Calculated properties

Task: estimate the HSE06 result for triclinic In24RuAs7Se24 (P1, no. 1).
Answer: computed E_g (direct) 0.91 eV

Task: estimate the HSE06 result for monoclinic Mg2CdTe3 (Cc, no. 9).
Answer: computed E_g (direct) 2.65 eV

Q: What does HSE06 give for monoclinic Lu2GeO5 (C2/c, no. 15)?
A: The computed E_g (direct) is 5.58 eV and the computed E_g (with SOC) is 5.57 eV.

Q: What does HSE06 give for orthorhombic SnGeO4 (Cmmm, no. 65)?
A: The computed E_g (direct) is 2.97 eV and the computed E_g (with SOC) is 2.97 eV.

Task: estimate the HSE06 result for orthorhombic BaAl2Se4 (Cccm, no. 66).
Answer: computed E_g (direct) 4.14 eV and computed E_g (with SOC) 3.90 eV

In the lab, Ba2BiInS5 (Cmc21) shows a band gap of 1.55 eV and a density of 5.118 g/cm³ (single crystal, 293 K, X-ray density, single-crystal X-ray diffraction).
Q: What does HSE06 give for orthorhombic Ba2BiInS5 (Cmc21, no. 36)?
A: The computed E_g (direct) is 2.81 eV, the computed E_g (with SOC) is 2.08 eV, the crystal density is 5.06 g/cm3 and the ΔE vs. competing phases is -13 meV atom⁻¹.

Q: What does HSE06 give for tetragonal RbLiS (P4/nmm, no. 129)?
A: The computed E_g (direct) is 4.03 eV and the computed E_g (with SOC) is 3.91 eV.

Q: What does HSE06 give for tetragonal AgCuZnGeSe4 (I-4, no. 82)?
A: The computed E_g (direct) is 1.09 eV and the computed E_g (with SOC) is 1.01 eV.

Task: estimate the HSE06 result for triphylite (lithium iron phosphate).
Answer: computed E_g (direct) 4.15 eV

Task: estimate the PBE0 result for triclinic Zn4Sn3MoP16O48 (P1, no. 1).
Answer: computed E_g (direct) 4.57 eV, crystal density 3.05 g/cm3 and ΔE vs. competing phases 57 meV atom⁻¹

Task: estimate the HSE06 result for rhombohedral BiGeTe3 (R-3, no. 148).
Answer: computed E_g (direct) 0.60 eV and computed E_g (with SOC) 0.07 eV

Task: estimate the HSE06 result for rhombohedral K4MgBr6 (R-3c, no. 167).
Answer: computed E_g (direct) 5.36 eV